Calculated properties

Within MACE-MPA-0 (machine-learned potential), LaSc$_2$BO$_6$ in R32, no. 155 is found to have an elastic stiffness c44 of 25.40 GPa, a Poisson's ratio (Voigt–Reuss–Hill average) of 0.347, an aggregate compressional wave velocity V$_P$ of 6.091 km/s, a S-wave velocity of the polycrystalline material of 2.949 km/s and an elastic Debye temperature θ$_D$ of 427.5 K.
Within PET-OMat-S (machine-learned potential), Pb4CdSeTe4 in R3m is found to have an elastic stiffness c44 of 16.58 GPa, a Poisson's ratio (Voigt–Reuss–Hill average) of 0.380, an aggregate compressional wave velocity V$_P$ of 2.537 km/s, a S-wave velocity of the polycrystalline material of 1.115 km/s and an elastic Debye temperature θ$_D$ of 116.9 K.
NbIr3 in Pm-3m was studied in DFT (PBE), where its elastic stiffness c44 equals 246.9 GPa, its Poisson's ratio (Voigt–Reuss–Hill average) equals 0.232, its aggregate compressional wave velocity V$_P$ equals 5.654 km/s, its S-wave velocity of the polycrystalline material equals 3.341 km/s and its elastic Debye temperature θ$_D$ equals 446.1 K.
Within DFT (PBEsol), L12 Ni$_3$Pt is found to have an elastic stiffness c44 of 143.2 GPa, a highest spin moment of any atom of 0.724 μB, a Poisson's ratio (Voigt–Reuss–Hill average) of 0.309, an aggregate compressional wave velocity V$_P$ of 5.342 km/s, a S-wave velocity of the polycrystalline material of 2.810 km/s and an elastic Debye temperature θ$_D$ of 412.3 K.
ordered Cd$_{0.5}$Hg$_{0.5}$Se in P-4m2, no. 115 was studied in DFT (PBEsol) (remark: doubtful), where its elastic stiffness c44 equals 20.57 GPa, its Poisson's ratio (Voigt–Reuss–Hill average) equals 0.380, its aggregate compressional wave velocity V$_P$ equals 3.196 km/s, its S-wave velocity of the polycrystalline material equals 1.404 km/s and its elastic Debye temperature θ$_D$ equals 154.3 K.
ordered W$_{0.25}$Mo$_{0.75}$Ru in P-6m2, no. 187 was studied in MACE-MPA-0 (machine-learned potential), where its elastic stiffness c44 equals 71.42 GPa, its Poisson's ratio (Voigt–Reuss–Hill average) equals 0.362, its aggregate compressional wave velocity V$_P$ equals 5.645 km/s, its S-wave velocity of the polycrystalline material equals 2.627 km/s and its elastic Debye temperature θ$_D$ equals 357.7 K.
Within SevenNet-l3i5 (machine-learned potential), ordered Si$_{0.5}$Sn$_{0.5}$ in P6$_3$/mmc, no. 194 is found to have an elastic stiffness c44 of 30.13 GPa, a Poisson's ratio (Voigt–Reuss–Hill average) of 0.386, an aggregate compressional wave velocity V$_P$ of 3.555 km/s, a S-wave velocity of the polycrystalline material of 1.534 km/s and an elastic Debye temperature θ$_D$ of 181.2 K.
Within DFT (PBE), Li$_2$NaAs in Fm-3m, no. 225 is found to have an elastic stiffness c44 of 27.67 GPa, a Poisson's ratio (Voigt–Reuss–Hill average) of 0.212, an aggregate compressional wave velocity V$_P$ of 4.885 km/s, a S-wave velocity of the polycrystalline material of 2.952 km/s and an elastic Debye temperature θ$_D$ of 379.7 K.